Calculated properties

Q: What does r2SCAN molecular dynamics give for one impact of a neutral 25 eV Ne atom on free monolayer of h-BN (incident along the normal, on a line that passes 0.71 Å from B at the top and 0.73 Å from N at the top, slab at 0 K, at the moment of the greatest force on the projectile) (remark: one trajectory, not a mean)?
A: The force felt by the impacting particle is 35.0 eV/Å, the instantaneous distance of the projectile from the nearest boron atom is 1.26 Å, the vertical distance of the projectile below the host's top atom (negative above it) is -0.98 Å and the instantaneous projectile kinetic energy is 7.95 eV.

Q: What does r2SCAN molecular dynamics give for one impact of a neutral 25 eV Ar atom on H-passivated Si(100) (2×1), one H per dimer atom, after 3.4 per nm² of H-to-F exchange (impinging normally, impact parameters 1.44 Å (F, 1.5 Å above the top) and 1.75 Å (Si, at the top), slab 0 K, at the peak-force instant for the projectile) (remark: one trajectory, not a mean)?
A: The force felt by the impacting particle is 14.5 eV/Å, the instantaneous distance of the projectile from the nearest silicon atom is 1.83 Å, the vertical distance of the projectile below the host's top atom (negative above it) is -0.10 Å and the instantaneous projectile kinetic energy is 11.68 eV.